Computed values

## adsorbed AlF3 on Al-terminated NiAl(100)
detailed balance with unit sticking on optB88-vdW//rev-vdW-DF2 results
remark: the same calculation in rev-vdW-DF2 missed its lab check on binding energies
log10(k_des/s⁻¹) at 200 °C: -12.4
log10(k_des/s⁻¹) at 300 °C: -7.4
log10(k_des/s⁻¹) at 400 °C: -3.9

## adsorbed CH3CH2CH3 on Al-terminated Ni2Al3(10-11)
detailed balance with unit sticking on rev-vdW-DF2 results
remark: this method missed its lab check on binding energies
log10(k_des/s⁻¹) at 200 °C: 11.9
log10(k_des/s⁻¹) at 300 °C: 12.3
log10(k_des/s⁻¹) at 400 °C: 12.6

## Al(N(CH3)2)2(Me-amd) adsorbed on Al-terminated RuAl(100), Me-amd: N,N'-dimethylacetamidinate
detailed balance with unit sticking on optB88-vdW//rev-vdW-DF2 results
remark: the same calculation in rev-vdW-DF2 missed its lab check on binding energies
log10(k_des/s⁻¹) at 300 °C: -1.9
log10(k_des/s⁻¹) at 400 °C: 1.9

## Al(N(CH3)2)2(CH3O) adsorbed on Al-terminated D023-ZrAl3(110)
detailed balance with unit sticking on RPBE//rev-vdW-DF2 results
remark: the same calculation in rev-vdW-DF2 missed its lab check on binding energies
log10(k_des/s⁻¹) at 200 °C: 3.4
log10(k_des/s⁻¹) at 300 °C: 6.5
log10(k_des/s⁻¹) at 400 °C: 8.7